{"compound": "YRh2", "space_group": "Fd-3m", "method": "PBE", "density of states within about 0.4 eV of the Fermi level [states/eV per atom]": 0.688}
{"compound": "HfTaZrN3", "space_group": "P3m1", "system": "O substituting for N (next to 3 Hf and 3 Zr), 16.7% O", "method": "PBEsol", "density of states within about 0.4 eV of the Fermi level [states/eV per atom]": 0.345}
{"compound": "NbReB4", "space_group": "P-6m2", "system": "neutral niobium vacancy (V_Nb), 48-atom cell", "method": "LDA", "density of states within about 0.4 eV of the Fermi level [states/eV per atom]": 0.315}
{"compound": "HfMoZrTi2N5", "space_group": "Cm", "method": "RPBE", "density of states within about 0.4 eV of the Fermi level [states/eV per atom]": 0.402}
{"compound": "Hf2SSe2Te", "space_group": "P3m1", "system": "chlorine incorporated on the sulfur sublattice (Cl_S), 25% Cl", "method": "rev-vdW-DF2", "remark": "doubtful", "density of states within about 0.4 eV of the Fermi level [states/eV per atom]": 0.263}
{"compound": "tungsten", "system": "neutral nitrogen interstitial (N_i), 32-atom cell", "method": "rev-vdW-DF2", "density of states within about 0.4 eV of the Fermi level [states/eV per atom]": 0.537}
{"compound": "Si5C4Ge", "space_group": "Cm", "method": "r²SCAN", "density of states within about 0.4 eV of the Fermi level [states/eV per atom]": 0.092}
{"compound": "InVP2I2", "space_group": "P-6m2", "system": "tellurium incorporated on the iodine sublattice (Te_I), 1 in 8", "method": "LDA", "density of states within about 0.4 eV of the Fermi level [states/eV per atom]": 0.572}
{"compound": "TiMoN2", "space_group": "P3m1", "method": "LAK", "density of states within about 0.4 eV of the Fermi level [states/eV per atom]": 0.492}
{"compound": "HfZrN2", "space_group": "P4/mmm", "method": "PBE", "density of states within about 0.4 eV of the Fermi level [states/eV per atom]": 0.328, "energy of mixing from HfN and ZrN in the Fm-3m structure [meV/atom]": 1.250}
{"compound": "B4N3P", "space_group": "Cm", "method": "PBE", "density of states within about 0.4 eV of the Fermi level [states/eV per atom]": 0.155}
{"compound": "Hf3W3Sb2", "space_group": "R32", "method": "r2SCAN+D3(BJ)", "density of states within about 0.4 eV of the Fermi level [states/eV per atom]": 0.469}
{"compound": "Hf4CN3", "space_group": "Cmmm", "method": "WC", "density of states within about 0.4 eV of the Fermi level [states/eV per atom]": 0.255}
{"compound": "zirconium diarsenide", "space_group": "Pnma", "method": "LDA", "density of states within about 0.4 eV of the Fermi level [states/eV per atom]": 0.191}
{"compound": "LaCuGa3", "space_group": "I4mm", "system": "neutral lanthanum vacancy (V_La), 25-atom cell", "method": "optB88-vdW", "density of states within about 0.4 eV of the Fermi level [states/eV per atom]": 0.391}
{"compound": "LiTi2O4", "space_group": "I41/amd", "system": "iron incorporated on the lithium sublattice (Fe_Li), 1 in 4", "method": "LDA", "density of states within about 0.4 eV of the Fermi level [states/eV per atom]": 0.525, "spin polarisation near the Fermi level [%]": -31.44, "net spin moment of the cell [μB]": 2.863, "largest spin moment on one atom [μB]": 3.325}
{"compound": "TaNb", "space_group": "P4/nmm", "method": "LDA+SOC", "density of states within about 0.4 eV of the Fermi level [states/eV per atom]": 1.386}
{"compound": "9R lithium metal", "method": "LDA", "density of states within about 0.4 eV of the Fermi level [states/eV per atom]": 0.460}
{"compound": "AlVRe2", "space_group": "F-43m", "method": "PBEsol", "density of states within about 0.4 eV of the Fermi level [states/eV per atom]": 0.894, "highest zone-centre vibration of the computed cell [cm⁻¹]": 349.4, "energy of mixing from AlRe3 and AlV3 in the Fm-3m structure [meV/atom]": -95.60}
{"compound": "Ti4AlSi3", "space_group": "I4/mmm", "system": "arsenic incorporated on the silicon sublattice (As_Si) (next to 2 Al, 2 Si and 8 Ti), 1 in 12", "method": "PBEsol", "density of states within about 0.4 eV of the Fermi level [states/eV per atom]": 0.629}
{"compound": "CoPtPdNi", "space_group": "Pmmm", "system": "Al substituting for Ni, 25% Al", "method": "PBEsol", "density of states within about 0.4 eV of the Fermi level [states/eV per atom]": 1.331, "spin polarisation near the Fermi level [%]": -66.59, "net spin moment of the cell [μB]": 12.17, "largest spin moment on one atom [μB]": 1.972}
{"compound": "MnTaSe2Te2", "space_group": "P-6m2", "system": "magnesium incorporated on the manganese sublattice (Mg_Mn), 1 in 4", "method": "rVV10", "remark": "not the ground state", "density of states within about 0.4 eV of the Fermi level [states/eV per atom]": 0.637, "spin polarisation near the Fermi level [%]": 7.62, "net spin moment of the cell [μB]": 6.766, "largest spin moment on one atom [μB]": 2.488}
{"compound": "MgY2", "space_group": "R32", "method": "PBEsol", "density of states within about 0.4 eV of the Fermi level [states/eV per atom]": 1.294}
{"compound": "Pt7Au", "space_group": "Fm-3m", "system": "palladium incorporated on the platinum sublattice (Pd_Pt) (next to 2 Au and 10 Pt), 14.3% Pd", "method": "PBE", "remark": "doubtful", "density of states within about 0.4 eV of the Fermi level [states/eV per atom]": 1.303}
{"compound": "NbMoSe4", "space_group": "P-6m2", "system": "bismuth incorporated on the selenium sublattice (Bi_Se) (next to 3 Mo), 25% Bi", "method": "PBE+D3(BJ)", "density of states within about 0.4 eV of the Fermi level [states/eV per atom]": 0.659}
{"compound": "α-ThSi2-type LaSi2", "space_group": "I41/amd", "method": "PBE+D3(BJ)", "density of states within about 0.4 eV of the Fermi level [states/eV per atom]": 0.431}
{"compound": "ThCoSi3", "space_group": "I4mm", "system": "arsenic incorporated on the silicon sublattice (As_Si) (5-fold site), 1 in 15", "method": "vdW-DF-cx", "remark": "doubtful: the average over energy may be far from the value at the Fermi level itself, and can even change the other way", "density of states within about 0.4 eV of the Fermi level [states/eV per atom]": 0.389}
{"compound": "Ti2CO", "space_group": "R-3m", "system": "neutral C vacancy, 28-atom cell", "method": "PBE", "density of states within about 0.4 eV of the Fermi level [states/eV per atom]": 0.489}
{"compound": "Nb3CN2", "space_group": "P-6m2", "method": "r²SCAN", "density of states within about 0.4 eV of the Fermi level [states/eV per atom]": 0.402}
{"compound": "Nb2WCN2", "space_group": "P3m1", "system": "phosphorus incorporated on the nitrogen sublattice (P_N) (next to 6 Nb), 1 in 8", "method": "PBE", "density of states within about 0.4 eV of the Fermi level [states/eV per atom]": 0.167}
{"compound": "NbVN2", "space_group": "Pmm2", "method": "PBEsol", "density of states within about 0.4 eV of the Fermi level [states/eV per atom]": 0.176}
{"compound": "NbTaTi2O8", "space_group": "C2/m", "method": "LAK", "remark": "doubtful", "density of states within about 0.4 eV of the Fermi level [states/eV per atom]": 0.349, "spin polarisation near the Fermi level [%]": 70.17}